DFT results

[transition-state theory on HSE06-D3(BJ)//r²SCAN+rVV10] otherwise clean (10-10)-oriented GaN surface, reaction CH3* + H* → CH4(g) (recombinative desorption) at two top atoms that surface each other across a trough (Ga-CH3 and N-H), 1.32 nm² surface cell (remark: r2SCAN+rVV10 missed its lab check on barriers): log k (base 10, s⁻¹), 700 °C = 5.5, log k (base 10, s⁻¹), 900 °C = 6.8, log k (base 10, s⁻¹), 1100 °C = 7.7
[transition-state theory on RPBE//r²SCAN+rVV10] clean Si(001) 2×1, reaction H2O(g) → OH* + H* (dissociative adsorption; OH goes to the Si atom and H to the Ge atom) at the two atoms of one dimer (bare Si and bare Ge), 2.36 nm² surface cell (remark: r2SCAN+rVV10 missed its lab check on barriers): log10(k/s⁻¹) from the adsorbed state at 800 °C = 10.4
[transition-state theory on r²SCAN+rVV10] Si(100)-(2×1) slab fully H-capped at the dimers, one H per dimer atom, etch step (*Si)2(*SiH)SiF + HF(g) + HF(g) → (*Si)(*SiH)SiF2 + *SiH + HF(g) (HF breaking the Si-Si back bond, with a second HF as the proton's relay), 1.18 nm² surface cell (remark: this method missed its lab check on barriers): log10(k/s⁻¹) from the adsorbed state at 25 °C = -7.6, log10(k/s⁻¹) from the adsorbed state at 250 °C = 0.8, log10(k/s⁻¹) from the adsorbed state at 600 °C = 5.3
[transition-state theory on ωB97M-V//r²SCAN+rVV10] α-cristobalite SiO2(101) with 4.9 single silanols per nm², reaction O-Hf(OMe)3* → O-HfH(OMe)2* + H2C=O (β-hydride elimination; following O-H* + Hf(OMe)4 → O-Hf(OMe)3* + MeOH; the grafted Hf is bonded to one O and one OH of the surface), 1.63 nm² cell (remark: not checked against measurements; the products lie above the transition state; the saddle may be that of another motion): log k (base 10, s⁻¹), 100 °C = -17.6, log k (base 10, s⁻¹), 200 °C = -11.2, log k (base 10, s⁻¹), 300 °C = -7.0, log k (base 10, s⁻¹), 400 °C = -4.0
[transition-state theory on HSE06-D3(BJ)//r²SCAN+rVV10 with a ωB97M-V cluster correction] NH2/NH-terminated β-Si3N4(0001) (6.0 NH2 nm⁻², 6.0 NH nm⁻²), reaction N-H* + CoCp2 → N-Co(C5H5)* + CpH (first ligand exchange), 1.50 nm² surface cell (remark: r2SCAN+rVV10 missed its lab check on barriers; a spin crossing wasn't calculated; its electronic state is in doubt): log10(k/s⁻¹) from the adsorbed state at 100 °C = -16.3, log10(k/s⁻¹) from the adsorbed state at 200 °C = -10.3, log10(k/s⁻¹) from the adsorbed state at 300 °C = -6.4, log10(k/s⁻¹) from the adsorbed state at 400 °C = -3.6
[transition-state theory on rev-vdW-DF2//r²SCAN+rVV10] otherwise clean GaAs(110), reaction Ga(CH3)2* → GaCH3* + CH3* (decomposition of an adsorbed fragment; the group's CH3 moves to a surface Ga atom that is bonded to its site, and its Ga atom bonds to a surface As atom that is two bonds from its site) at two bonded surface atoms (Ga-CH3 and As-Ga(CH3)2), 1.35 nm² cell (remark: r2SCAN+rVV10 missed its lab check on barriers; a lower path may exist): log k (base 10, s⁻¹), 400 °C = 7.4, log k (base 10, s⁻¹), 550 °C = 8.4, log k (base 10, s⁻¹), 700 °C = 9.0
[transition-state theory on r²SCAN+rVV10] otherwise clean (10-10)-oriented GaN surface, reaction CH3* + H* → CH4(g) (recombinative desorption) at two bonded surface atoms (Al-CH3 and N-H), 1.32 nm² surface cell (remark: this method missed its lab check on barriers): log k (base 10, s⁻¹), 700 °C = 3.7, log k (base 10, s⁻¹), 900 °C = 5.3, log k (base 10, s⁻¹), 1100 °C = 6.4
[transition-state theory on RPBE//r²SCAN+rVV10] Co(0001) + 1.2 Br nm⁻² (terrace), etch step *Co + *Br → CoBr(g) (the Co is an adatom, and takes Br from the terrace), 0.84 nm² surface cell (remark: not checked against measurements; the products lie above the transition state): base-10 logarithm of the rate constant over the barrier, in s⁻¹, at 25 °C = 8.3, base-10 logarithm of the rate constant over the barrier, in s⁻¹, at 250 °C = 10.1, base-10 logarithm of the rate constant over the barrier, in s⁻¹, at 600 °C = 11.1
[transition-state theory on rev-vdW-DF2//r²SCAN+rVV10] Ge(001)-(2×1):H, reaction H* + H* → H2(g) (recombinative desorption) with one atom from each of two neighbouring top atoms that aren't dimerised (GeH-H and SnH-H), 2.56 nm² surface cell (remark: r2SCAN+rVV10 missed its lab check on barriers; a lower path may exist): log k (base 10, s⁻¹), 300 °C = 2.2, log k (base 10, s⁻¹), 400 °C = 4.0, log k (base 10, s⁻¹), 500 °C = 5.3
[transition-state theory on r²SCAN+rVV10] bare amorphous HfO2, etch step Br2(g) → Br (on 1 Hf) + Br (on 2 Hf and 1 O) (Br2 breaking its Br-Br bond), 1.19 nm² cell (remark: not checked against measurements; a lower path may exist; one patch of a glass that a learned potential made): log10 of the rate constant of crossing the barrier in s⁻¹ from the start of the path, 25 °C = 9.8, log10 of the rate constant of crossing the barrier in s⁻¹ from the start of the path, 250 °C = 11.0, log10 of the rate constant of crossing the barrier in s⁻¹ from the start of the path, 600 °C = 11.6
[transition-state theory on rev-vdW-DF2//r²SCAN+rVV10] RuAl(110) with 1.0 Cl per nm² on the terrace, etch step *AlCl + *Cl → AlCl2(g) (the Al is an adatom, and takes Cl from the terrace), 1.00 nm² surface cell (remark: not checked against measurements; a higher saddle may lie on the way; its electronic state is in doubt; r2SCAN+rVV10's magnetism here may be an artefact; the products lie above the transition state): base-10 logarithm of the rate constant over the barrier, in s⁻¹, at 25 °C = 4.4, base-10 logarithm of the rate constant over the barrier, in s⁻¹, at 250 °C = 7.8, base-10 logarithm of the rate constant over the barrier, in s⁻¹, at 600 °C = 9.6
[transition-state theory on HSE06-D3(BJ)//r²SCAN+rVV10] 2×1 H/Si(001) surface with one P atom dimerized with the first atom, reaction H* + H* → H2(g) (recombinative desorption) at neighbouring atoms of two dimers in one row (Si-H and Si-H), P without H, 2.36 nm² supercell (remark: r2SCAN+rVV10 missed its lab check on barriers): log k (base 10, s⁻¹), 400 °C = -2.9, log k (base 10, s⁻¹), 600 °C = 1.1, log k (base 10, s⁻¹), 800 °C = 3.5, log k (base 10, s⁻¹), 1000 °C = 5.3
[transition-state theory on HSE06-D3(BJ)//r²SCAN+rVV10] adsorbate-free rutile-type TiO2(110), etch step *OH + *OH → *O + H2O(g) (H2O forming from OH and a neighbouring OH; once the site has reacted with 2 HBr), 1.15 nm² surface cell (remark: not checked against measurements; sensitive to the slab's thickness; the initial surface may have a lower form; the products lie above the transition state): base-10 logarithm of the rate constant over the barrier, in s⁻¹, at 25 °C = -12.0, base-10 logarithm of the rate constant over the barrier, in s⁻¹, at 250 °C = -1.2, base-10 logarithm of the rate constant over the barrier, in s⁻¹, at 600 °C = 4.5
[transition-state theory on RPBE//r²SCAN+rVV10] H-covered Si(001)-2×1, with one Ga atom in the nearest like top site that isn't bonded to the site, reaction H* + H* → H2(g) (recombinative desorption) at the two atoms of one dimer (Si-H and Si-H), Ga without H, 2.36 nm² supercell (remark: r2SCAN+rVV10 missed its lab check on barriers): log k (base 10, s⁻¹), 400 °C = -5.0, log k (base 10, s⁻¹), 600 °C = -0.7, log k (base 10, s⁻¹), 800 °C = 1.9, log k (base 10, s⁻¹), 1000 °C = 3.8
[transition-state theory on rev-vdW-DF2//r²SCAN+rVV10] hydroxylated α-Al2O3(0001), with 15.3 bridging OH per nm², reaction O-MoCl4* + H2O → O-MoCl3(OH)* + HCl (co-reactant's ligand exchange; following O-H* + MoCl5 → O-MoCl4* + HCl; the grafted Mo is bonded to one O of the surface), 1.37 nm² cell (remark: r2SCAN+rVV10 missed its lab check on barriers; the products lie above the transition state): log10(k/s⁻¹) from the adsorbed state at 300 °C = 5.4, log10(k/s⁻¹) from the adsorbed state at 400 °C = 6.3
[transition-state theory on HSE06-D3(BJ)//r²SCAN+rVV10] HfF4(100), ligand transfer F* + SiCl(CH3)3 → Cl* + SiF(CH3)3, which hands Cl to a top Hf atom (originally bonded to 6 F), 1.52 nm² cell (remark: r2SCAN+rVV10 missed its lab check on barriers): log10(k/s⁻¹) from the adsorbed state at 150 °C = 0.7, log10(k/s⁻¹) from the adsorbed state at 250 °C = 2.9, log10(k/s⁻¹) from the adsorbed state at 350 °C = 4.5
[transition-state theory on RPBE//r²SCAN+rVV10] W(110) + 8.0 F nm⁻² (terrace), etch step *WOF2 + *F → WOF3(g) (the W is an adatom, and takes F from the terrace), 1.13 nm² surface cell (remark: not checked against measurements; a higher saddle may lie on the way; the products lie above the transition state; the saddle may be that of another motion): base-10 logarithm of the rate constant over the barrier, in s⁻¹, at 25 °C = 7.7, base-10 logarithm of the rate constant over the barrier, in s⁻¹, at 250 °C = 10.2, base-10 logarithm of the rate constant over the barrier, in s⁻¹, at 600 °C = 11.6
[transition-state theory on rev-vdW-DF2//r²SCAN+rVV10] clean silicon (001) 2×1 surface with one tin atom in the nearest like top-layer site not bonded to the site, reaction SiH2Cl2(g) → SiHCl2* + H* (dissociative adsorption) at the two atoms of one dimer (bare Si and bare Si), 2.36 nm² surface cell (remark: r2SCAN+rVV10 missed its lab check on barriers): log10(k/s⁻¹) from the adsorbed state at 800 °C = 10.3, log10(k/s⁻¹) from the adsorbed state at 1000 °C = 10.5
[transition-state theory on r²SCAN+rVV10] clean GaN(10-10), reaction In (adatom) + Ga (top layer) → In (top layer) + Ga (adatom) (an adatom's exchange into the top layer), 1.32 nm² cell (remark: not checked against measurements): log k (base 10, s⁻¹), 700 °C = 2.5, log k (base 10, s⁻¹), 900 °C = 4.3, log k (base 10, s⁻¹), 1100 °C = 5.5
[transition-state theory on r²SCAN+rVV10] amorphous Ta2O5 with an areal OH density of 4.7 groups/nm², reaction O-H* + TaCl5 → O-TaCl4* + HCl (first ligand exchange), 1.27 nm² surface cell (remark: this method missed its lab check on barriers; one patch of a glass that a learned potential made; other bonds change too; the products lie above the transition state): log10(k/s⁻¹) from the adsorbed state at 100 °C = 7.4, log10(k/s⁻¹) from the adsorbed state at 200 °C = 8.7, log10(k/s⁻¹) from the adsorbed state at 300 °C = 9.6, log10(k/s⁻¹) from the adsorbed state at 400 °C = 10.2
[transition-state theory on HSE06-D3(BJ)//r²SCAN+rVV10] fluorinated β-Ga2O3(010), with 11.6 F per nm², ligand transfer F* + NbCl5 → Cl* + NbFCl4, which hands Cl to a top Ga atom (originally bonded to 3 F and 2 O), 1.37 nm² cell (remark: r2SCAN+rVV10 missed its lab check on barriers; a higher saddle may lie on the way; a lower path may exist; the products lie above the transition state; the surface is metastable, as it has a lower form): log10(k/s⁻¹) from the adsorbed state at 150 °C = 5.9, log10(k/s⁻¹) from the adsorbed state at 250 °C = 7.1, log10(k/s⁻¹) from the adsorbed state at 350 °C = 8.0
[transition-state theory on r²SCAN+rVV10] Rh(111) + 1.0 F nm⁻² (terrace), etch step *RhF + *F → RhF2(g) (the Rh is an adatom, and takes F from the terrace), 0.99 nm² surface cell (remark: not checked against measurements; a higher saddle may lie on the way; r2SCAN+rVV10's magnetism here may be an artefact; the products lie above the transition state): base-10 logarithm of the rate constant over the barrier, in s⁻¹, at 25 °C = 9.1, base-10 logarithm of the rate constant over the barrier, in s⁻¹, at 250 °C = 10.6, base-10 logarithm of the rate constant over the barrier, in s⁻¹, at 600 °C = 11.4
[transition-state theory on rev-vdW-DF2//r²SCAN+rVV10] clean Si(001) 2×1, reaction Sb (adatom) + Si (top layer) → Sb (top layer) + Si (adatom) (an adatom's exchange into the top layer), 2.36 nm² surface cell (remark: not checked against measurements; a bare dimer is flat rather than buckled in some state; its electronic state is in doubt; other bonds change too): log k (base 10, s⁻¹), 400 °C = 2.3, log k (base 10, s⁻¹), 600 °C = 4.8, log k (base 10, s⁻¹), 800 °C = 6.4, log k (base 10, s⁻¹), 1000 °C = 7.5
[transition-state theory on rev-vdW-DF2//r²SCAN+rVV10] clean InP(001)-2×4 with mixed dimers, reaction Ga(C2H5)3(g) → Ga(C2H5)2* + C2H5* (dissociative adsorption; Ga(C2H5)2 goes to the P atom and C2H5 to the In atom) at the two atoms of one dimer (bare In and bare P), 2.77 nm² cell (remark: r2SCAN+rVV10 missed its lab check on barriers; a lower path may exist): log10(k/s⁻¹) from the adsorbed state at 400 °C = 9.4, log10(k/s⁻¹) from the adsorbed state at 550 °C = 10.1, log10(k/s⁻¹) from the adsorbed state at 700 °C = 10.5
[transition-state theory on RPBE//r²SCAN+rVV10] otherwise H-covered 4H-SiC(0001), reaction CH3* + H* → CH4(g) (recombinative desorption) at two neighbouring top atoms (Si-CH3 and Si-H), 0.98 nm² cell (remark: r2SCAN+rVV10 missed its lab check on barriers; a spin crossing wasn't calculated): log10 of the first-order rate constant for barrier crossing in 1/s at 1100 °C = 2.1, log10 of the first-order rate constant for barrier crossing in 1/s at 1350 °C = 3.9, log10 of the first-order rate constant for barrier crossing in 1/s at 1600 °C = 5.2
[transition-state theory on RPBE//r²SCAN+rVV10] H-covered Al0.25Ga0.75N(0001), reaction H* + H* → H2(g) (recombinative desorption) at two neighbouring top atoms (Ga-H and Ga-H), H on three top atoms in four, 1.04 nm² cell (remark: r2SCAN+rVV10 missed its lab check on barriers; one random arrangement of the alloy): log k (base 10, s⁻¹), 700 °C = 2.6, log k (base 10, s⁻¹), 900 °C = 4.6, log k (base 10, s⁻¹), 1100 °C = 6.1